An In atom (neighbours O at 2.02, 2.10, 2.16, 2.17 and 2.22 Å; nearest metal Ga at 2.92 Å; 2.42 Å from the defect) at an O vacancy (charge +2; the missing O was bonded to 3 In and 1 Ga; nearest metals Ga at 2.1 Å, In at 2.3 Å, In at 2.4 Å, In at 2.5 Å and Zn at 3.1 Å) in amorphous-phase InGaZnO4 was studied in LAK on r²SCAN geometries (remark: such values missed their lab check, which had only other elements; a learned potential made the glass; includes a lasting rearrangement of the glass; the sign means little, as η is near 1), where its ¹¹⁵In NMR quadrupolar coupling parameter C_Q equals -178 MHz and its quadrupolar asymmetry parameter η_Q equals 0.96.